{"formula": "skippenite (Bi₂Se₂Te)", "xc": "DFT-LDA", "total-energy difference E − E_Pm [meV atom⁻¹]": 7.23, "G_Hill [GPa]": 27.51, "Young's modulus (Voigt–Reuss–Hill average) [GPa]": 68.79, "Hill-averaged Poisson ratio": 0.250}
{"formula": "SnSi₂", "sg": "I4/mmm", "xc": "PET-MAD-S 1.6 (machine-learned potential)", "total-energy difference E − E_Pm [meV atom⁻¹]": 453.7}